With r²SCAN+rVV10 with HSE06 band edges, we obtain for ML MoTe2 on a NbS2 electrode (remark: this method failed a lab check: a barrier's change between two contacts, against spectra) an n-type Schottky barrier of 1.40 eV and a p-type Schottky barrier of -0.0225 eV.
Calculations on TiAlN2(001) [rock salt (100)] on MgO(100) with r²SCAN+rVV10 with HSE06 band edges (remark: this method failed a lab check: a barrier's change between two metals on one substrate) yield an n-type Schottky barrier of 0.589 eV and a p-type Schottky barrier of 6.10 eV.
Calculations on monolayer MoTe2 on Mo(111) with r²SCAN+rVV10 with HSE06 band edges (remark: this method failed a lab check: a barrier's change between two contacts, against spectra) yield an n-type Schottky barrier of 0.605 eV and a p-type Schottky barrier of 0.771 eV.
Calculations on PdSb2(100) on SrH2(001) with r²SCAN+rVV10 with HSE06 band edges (remark: this method failed a lab check: a barrier's change between two metals on one substrate) yield an n-type Schottky barrier of 2.23 eV and a p-type Schottky barrier of 1.98 eV.
With r²SCAN+rVV10 with HSE06 band edges, we obtain for MoB(001) on AlN(10-10) (remark: this method failed a lab check: a barrier's change between two metals on one substrate) an n-type Schottky barrier of 3.42 eV and a p-type Schottky barrier of 2.23 eV.
Calculations on Ti2AlN(10-10) on SnO2(101), lattice match 3 with r²SCAN+rVV10 with HSE06 band edges (remark: this method failed a lab check: a barrier's change between two metals on one substrate) yield an n-type Schottky barrier of -0.276 eV and a p-type Schottky barrier of 3.13 eV.
Calculations on Cmcm ZrSi2(010) on Fm-3m LiCl(100) with r²SCAN+rVV10 with HSE06 band edges (remark: this method failed a lab check: a barrier's change between two metals on one substrate) yield an n-type Schottky barrier of 2.58 eV and a p-type Schottky barrier of 5.32 eV.
Calculations on a RhSi contact on ZnS(001) with r²SCAN with HSE06 band edges (remark: this method failed a lab check: a barrier's change between two contacts on one III–V crystal; this method failed a lab check: a barrier's change between two nitrides or other such compounds on Si or Ge) yield an n-type Schottky barrier of 1.36 eV and a p-type Schottky barrier of 2.00 eV.